Compound; Symmetry; System; Theory; Remark; Result
alpha-GeTe; R3m; interstitial Au; r²SCAN+rVV10 with HSE06 band edges; "a lower state may be missing; a further charge may be stable; this method missed its lab check"; "maximum stable charge state 1 e; lowest stable defect charge state 0.00 e"
the reaction C2H2* → CHC* + H* on Ru(10-15); -; -; harmonic transition-state theory on rev-vdW-DF2; this method missed its lab check on barriers; "log10 of the rate constant of the forward reaction in s⁻¹ at 200 °C 12.5; log10 of the rate constant of the forward reaction in s⁻¹ at 300 °C 12.6; log10 of the rate constant of the forward reaction in s⁻¹ at 400 °C 12.7; common logarithm of the rate constant of the back reaction in s⁻¹ per site, at 300 °C and unit coverages 7.1; reactive sticking coefficient at 300 °C (log10) 0.0"